DFT results

formula & symmetry & case & functional & remark & result \\
\hline
diamond cubic Si & Fd3̄m, no. 227 & C interstitial paired with a F interstitial (Cᵢ–Fᵢ), q = -1 & r2SCAN meta-GGA & such values missed their lab check; one k-point can split like atoms by about 0.3 eV; the frozen core may make Si's shifts 10 to 20% too large & initial-state Si 2p binding-energy shift from the perfect crystal (mean over 2 atoms 3.6 Å from the defect's centre, the higher in value of 2 sorts there) -0.27 eV; initial-state Si 2p binding-energy shift from the perfect crystal (mean over 2 atoms 3.7 Å from the defect's centre) -0.27 eV; initial-state Si 2p binding-energy shift from the perfect crystal (one atom 4.2 Å from the defect's centre) -0.24 eV; initial-state Si 2p binding-energy shift from the perfect crystal (mean over 2 atoms 4.5 Å from the defect's centre, the lower in value of 2 sorts there) -0.43 eV; initial-state Si 2p binding-energy shift from the perfect crystal (one atom 4.5 Å from the defect's centre, the higher in value of 2 sorts there) -0.34 eV \\
α-quartz SiO₂ & P3₂21, no. 154 & F on the O site paired with Hf on the Si site (FO–HfSi), q = -1 & r2SCAN meta-GGA & such values missed their lab check & initial-state Si 2p binding-energy shift from the perfect crystal (one atom 2.3 Å from the defect's centre) -2.17 eV; initial-state O 1s binding-energy shift from the perfect crystal (one atom 2.3 Å from the defect's centre) -1.48 eV; initial-state O 1s binding-energy shift from the perfect crystal (one atom 2.4 Å from the defect's centre) -1.52 eV; initial-state O 1s binding-energy shift from the perfect crystal (one atom 2.8 Å from the defect's centre) -1.80 eV; initial-state O 1s binding-energy shift from the perfect crystal (one atom 3.1 Å from the defect's centre) -1.24 eV; initial-state O 1s binding-energy shift from the perfect crystal (one atom 3.2 Å from the defect's centre) -0.93 eV \\
β-Si₃N₄ & - & As on the N site (AsN), +2 charge state, on the 3-fold coordinated N site (N–Si = 1.73 Å) & r2SCAN meta-GGA & such values missed their lab check; the frozen core may make Si's shifts 10 to 20% too large & initial-state Si 2p binding-energy shift from the perfect crystal (mean over 3 atoms 2.2 Å from the defect's centre) 1.04 eV; initial-state Si 2p binding-energy shift from the perfect crystal (mean over 3 atoms 3.1 Å from the defect's centre) 1.51 eV \\
4H-SiC & - & F on the C site paired with a F interstitial (F_C–Fᵢ), 4H phase, q = 0, C lattice site with 4 C–Si distances of 1.89 Å & r2SCAN meta-GGA & such values missed their lab check; the frozen core may make Si's shifts 10 to 20% too large & initial-state Si 2p binding-energy shift from the perfect crystal (mean over 2 atoms 2.2 Å from the defect's centre, the 3rd highest in value of 3 sorts there) 0.59 eV; initial-state Si 2p binding-energy shift from the perfect crystal (one atom 2.2 Å from the defect's centre, the 2nd highest in value of 3 sorts there) 0.65 eV; initial-state Si 2p binding-energy shift from the perfect crystal (one atom 2.2 Å from the defect's centre, the highest in value of 3 sorts there) 0.81 eV; initial-state Si 2p binding-energy shift from the perfect crystal (one atom 3.2 Å from the defect's centre) 0.24 eV; initial-state Si 2p binding-energy shift from the perfect crystal (one atom 3.6 Å from the defect's centre) 0.08 eV \\